Computed values

Si(100)-(2×1), with one H on each dimer atom, etch step (*Si)SiCl3 + Cl(g) → *Si• + SiCl4(g) (Cl• breaking the last Si-Si back bond; once the site has reacted with 2 HCl), 1.18 nm² cell / RPBE//r2SCAN+rVV10 (remark: r2SCAN+rVV10 missed its lab check on barriers; a barrierless path may exist; its electronic state is in doubt; semilocal DFT tends to lower or remove radicals' barriers; the saddle covers only a later part of the step) / activation energy from the initial state 0.00 eV / max_(i<j) (E$_{j}$ − E$_{i}$) along the reaction path, including desorption 0.00 eV